Simulation summary

PBEsol at r²SCAN's lattice run on β-silicon nitride, P_Si center, charge -1, Cs symmetry, local vibrational mode: the only one found about its light atoms, mostly of atoms other than the defect's P, in a phonon gap (remark: its lab check passed, but had no case like this; further local modes may be missing; may lie within the host's longitudinal optical band) finished: harmonic vibrational frequency = 764 1/cm
PBEsol on r²SCAN geometries run on monoclinic HfO2(010) sandwiched between Mo(110) electrodes with 5.6 additional O atoms/nm², mean line of the regular Hf atoms 3 to 5.5 Å from the metal in the monoclinic HfO2(010) in a stack (remark: one small model of the interface; the frozen core made Hf's shifts 21% too large in test molecules) finished: RMS deviation of per-atom initial-state Hf 4f shifts from their mean = 0.20 eV
r²SCAN+rVV10 run on hydroxylated bixbyite In2O3(111) surface with 3.4 bridging OH/nm², band of the rock of CH3 bonded to Si (mixed with the antisymmetric Si-C stretch of CH3 bonded to Si; the 3rd highest in wavenumber of 3 such; 3 modes per cell) at the reacting site after the step O-H* + SiMe3(NMe2) → O-SiMe3* + HNMe2, computational cell 1.8 nm² in area (remark: such values missed their lab check in r2SCAN+rVV10; noisy force constants; the product may have lower forms) finished: intensity-weighted band center in the harmonic approximation = 674 1/cm, harmonic frequency with H replaced by D = 539 1/cm
DD-PBE0 on HSE06 geometries run on cubic diamond (carbon), C_i–C_i center, charge -1, spin 1/2, about C1 symmetry, nucleus: C with 3 C at 1.28 to 1.38 Å, part of the defect, 2.4 Å from the atom with the most spin finished: A_iso(¹³C) = 3.60 MHz, ¹³C anisotropic hyperfine parameter b (A∥ = a + 2b) = 5.05 MHz, Voronoi atomic spin population ρ = 0.036 electrons
r2SCAN meta-GGA run on amorphous In-Ga-Zn-O (In:Ga:Zn = 1:3:6), O atom (bonded to 1 Ga and 2 Zn; 3.90 Å from the defect) at an O vacancy holding one H (charge +1; as H on metal; the missing O was bonded to 2 Ga and 1 Zn; nearest metals Ga at 1.8 Å, Zn at 2.3 Å, Ga at 2.3 Å, Zn at 3.1 Å and Ga at 3.1 Å) (remark: not checked against measurements; a learned potential made the glass; without the cell's charged background, about 0.2 eV higher per unit of positive charge; with the core hole its sign may differ) finished: initial-state O 1s core-level binding energy shift relative to the O average in the defect-free film = -0.26 eV, initial-state chemical shift of the O 1s XPS binding energy from the same atom's defect-free value = 0.00 eV
r²SCAN+SOC + Boltzmann transport with a constant mean free path run on cubic perovskite NbBaO3 (Pm-3m, #221), r2SCAN lattice parameters and atomic positions (remark: the same calculation in r2SCAN missed its lab check) finished: weak-field ordinary Hall coefficient at 295 K = -3.23 ×10⁻¹⁰ m³/C
r²SCAN+rVV10 run on W(110) with a terrace F coverage of 0.9 nm⁻², etch step *W + *F → WF(g) (the W is an adatom, and takes F from the terrace), periodic surface cell, 1.13 nm² in area (remark: the open-shell product is less sure) finished: ZPE(separated products) − ZPE(reactants) = -0.04 eV
harmonic transition-state theory on r²SCAN+rVV10//rev-vdW-DF2 run on elementary step SiClI2* + * → SiClI* + I* on TaSi2(10-12) with Si termination (remark: the same calculation in rev-vdW-DF2 missed its lab check on barriers; the surface itself rearranges) finished: lg(k_rev/s⁻¹) at 300 °C, site-normalised, unit coverages = 7.5
scalar-relativistic r²SCAN run on isolated neutral Ti–Re atom pair, lowest-energy electronic solution found, classical scattering integral over the repulsive part of the pair potential, Re impact on Ti at rest, energy as E_lab (remark: not checked against measurements) finished: cross-section for nuclear stopping at an energy of 489 eV = 617 eV Å², cross-section for nuclear stopping at an energy of 1467 eV = 1230 eV Å², cross-section for nuclear stopping at an energy of 4890 eV = 2380 eV Å², cross-section for nuclear stopping at an energy of 14670 eV = 3840 eV Å²
rev-vdW-DF2 run on solid Rh(cod)(C5H6B) (C5H6B has SMILES B1C=CC=C[CH-]1), molecular crystal, P21/c, Z = 4 (primitive cell), ordered model of the disordered structure (remark: the crystal's bond lengths may be wrong, to judge by measurements) finished: mass per unit volume = 1.696 g/cm^3, unit-cell length along the unique axis = 13.137 Å
r²SCAN + T-matrix and Boltzmann transport run on wurtzite aluminum nitride (P63mc, #186), Sn_Al center, direction-averaged, q = -1, n_def = 1e20 cm⁻³, carrier-phonon scattering not included (remark: this method missed its lab check on dopants that give free carriers; the defect's scattering is probably a little low) finished: lattice thermal conductivity at 300 K with defect scattering from force-constant changes only = 127 W m⁻¹ K⁻¹
scalar-relativistic Hartree-Fock run on isolated neutral Mn–Pd atom pair, lowest electronic state found, relative to the separated-atom limit (remark: not checked against measurements) finished: interaction energy at a separation of 2 Å = 1.190 eV
HSE06 hybrid DFT run on m-hafnium oxide, Mn_Hf center, charge 0, spin 3/2, about C1 symmetry, nucleus: O with 1 Mn at 1.93 Å and 2 Hf at 2.14 to 2.19 Å, 1.93 Å from the atom with the most spin finished: ¹⁷O A-tensor eigenvalue of smallest magnitude = -1.17 MHz, oxygen-17 hyperfine interaction tensor eigenvalue with the middle absolute value = -4.03 MHz, ¹⁷O HFC principal value A_ii (greatest in magnitude) = 12.3 MHz, core-polarisation term of the isotropic ¹⁷O HFCC = -1.39 MHz
DFT-LDA run on t-ZrO2:La (P42/nmc) with 12.5% La on the cation sublattice and 3.12% charge-compensating V_O on the O sublattice, coherent with the (111) plane of the polar phase at +2% biaxial strain, in its own most stable orientation, one SQS supercell (Zr28La4O62) (remark: the same calculation in r2SCAN+rVV10 missed its lab check; the tetragonal cell is distorted, and is tetragonal only on average) finished: direction-averaged clamped-strain static permittivity = 45.7, static ε_zz at fixed strain, z along the film normal and the fourfold axis at about 55° to z = 27.8, minimum principal static dielectric constant (clamped, constant strain) = 26.2, middle eigenvalue of the static dielectric tensor at fixed strain = 34.9, largest principal static dielectric constant at fixed strain = 76.1
rev-vdW-DF2//r²SCAN+rVV10 run on clean Cu(111), bis(ethylcyclopentadienyl)ruthenium adsorbed on a full inhibitor layer of diethyl sulfide (bound by Et2S → C4H9S* + ½ H2; 2.7 per nm²), 1.48 nm² of surface per supercell (remark: not checked against measurements) finished: adsorption energy for molecular (undissociated) adsorption, negative if favourable = -0.60 eV
rev-vdW-DF2 with HSE06 band edges run on zinc-blende BP (F-43m), interstitial Mo, with the pure elements as reservoirs (remark: a lower state may be missing; not checked against measurements) finished: defect formation energy E^f for a mid-gap Fermi level = 5.91 eV, defect charge state q (E_F at midgap) = 0.00 e
PBEsol at r²SCAN's lattice run on InGaZnO4 (IGZO) (P2/m, #10), Al_Zn center, Ga and Zn ordered in rows, charge +1, Cs symmetry, local vibrational mode: the 2nd highest of 2 (remark: its lab check passed, but had no case like this; may lie within the host's longitudinal optical band) finished: harmonic vibrational frequency = 693 1/cm
r²SCAN+rVV10 run on t-Hf0.5Zr0.5O2:La (P42/nmc) with 12.5% La on the cation sublattice and 3.12% charge-compensating V_O on the O sublattice, coherent with the (111) plane of the polar phase at 0% biaxial strain, in its own most stable orientation, one SQS supercell (Hf14Zr14La4O62) (remark: the tetragonal cell is distorted, and is tetragonal only on average) finished: average Bader charge per La atom = 2.15 e, average Bader charge per Hf atom = 2.73 e, average Bader charge per Zr atom = 2.69 e, average Bader charge per O atom = -1.36 e
optB86b-vdW on r²SCAN geometries run on HfN (Fm-3m), interstitial Zn (remark: not checked against measurements; it pushes an atom of N off its site) finished: Zn defect formation energy (reference: elemental bulk Zn) = 8.27 eV
r²SCAN+rVV10 run on O3 on O-precovered Ru(0001) (quarter monolayer, hcp hollows, 2×2 periodicity), adsorbed as the whole molecule, 0.99 per square nanometre (remark: a lower site may have been missed; at best metastable, as a reacted form is lower in r2SCAN+rVV10) finished: minimum O-Ru distance between adsorbate O and surface Ru = 1.95 Å, largest change in d(O–O) from the free to the adsorbed molecule = 0.215 Å
RPBE on rescaled r²SCAN geometries (VASP) run on Au (Fm-3m), Ge on Au's site at the intrinsic stacking fault on (111), relative to its site in the bulk (remark: not checked against measurements) finished: E_seg (hexagonal stacking, 1.2 Å from the fault midplane) = -0.040 eV, E_seg (cubic stacking, 3.6 Å from the fault midplane) = -0.017 eV
HISS run on peroxo species hosting self-trapped holes (charge state +2) in amorphous In-Ga-Zn-O (cation composition 10:1:1), on atoms up to a few Å from a valence-band-edge O atom initially bound to Zn at 1.87 Å and to In at 2.05 and 2.32 Å (remark: a learned potential made the glass; not checked against measurements, and a related check on crystals missed; one site in one model) finished: (+2/0) thermodynamic transition level below the conduction band edge = 1.56 eV, (+2/0) thermodynamic transition level above the valence band edge = 1.42 eV
r2SCAN meta-GGA run on amorphous In-Ga-Zn-O (In:Ga:Zn = 1:1:2), In atom (bonded to 5 O; 3.81 Å from the defect) at an O vacancy (charge 0; the missing O was bonded to 1 In, 1 Ga and 1 Zn; nearest metals Ga at 1.4 Å, In at 1.8 Å, Zn at 2.4 Å, Zn at 3.2 Å and Zn at 3.3 Å) (remark: not checked against measurements; a learned potential made the glass; with the core hole its sign may differ) finished: initial-state In 1s core-level binding energy shift relative to the In average in the defect-free film = 0.20 eV, initial-state chemical shift of the In 1s XPS binding energy from the same atom's defect-free value = 0.10 eV
HSE06-D3(BJ)//r²SCAN+rVV10 run on methyl-functionalized amorphous SiO2 (model of SiOCH) with 2.8 Si-CH3/nm² and 1.4 OH/nm², inhibitor layer of pivalic acid (bound by tBuCOOH + OH* → C5H9O2* + H2O), 1.45 nm² of surface per supercell (remark: r2SCAN+rVV10 missed its lab check on layers' densities and losses; another form might fill its gaps; one patch of a glass that a learned potential made; the slab may have a lower form; this layer may not form) finished: ΔE per molecule added, θ = 0 → 0.7 nm⁻² = -0.17 eV, ΔE per molecule added, θ = 0.7 → 1.4 nm⁻² = 0.50 eV